| Formula | Space group | Functional | Volume [Å³/atom] |
|---|---|---|---|
| Fe2K3H9 | P63/mmc | DFT (r2SCAN) | 13.4 |
| MoTl3Br2Cl6 | P-1 | r2SCAN+U+rVV10 | 27.7 |